Within HSE06, the (001) surface plane of triclinic intermetallic VGa₂Al₈ [P-1] (20.8 Å film) is found to have a density of states within about 0.2 eV of the Fermi level of 0.399 states/eV per atom.
Within PET-MAD-S 1.6 (machine-learned potential), the neutral calcium vacancy (V_Ca) (10-fold site) in triclinic intermetallic SrCa₃Rh [P-1] (30-atom cell, from the pure elements) is found to have a formation energy of 1.46 eV.